compound  symmetry  method  result
La3Ag9Al2  Immm  r2SCAN  lanthanum 5d density of states at the Fermi energy per eV per lanthanum atom 1.10; lanthanum 4f density of states at the Fermi energy per eV per lanthanum atom 0.12; silver 4d density of states at the Fermi energy per eV per silver atom 0.046; aluminum 3p density of states at the Fermi energy per eV per aluminum atom 0.66
HfZrTiNi3PdAs4  Pm, No. 6  r2SCAN  arsenic 4p density of states at the Fermi energy per eV per arsenic atom 0.055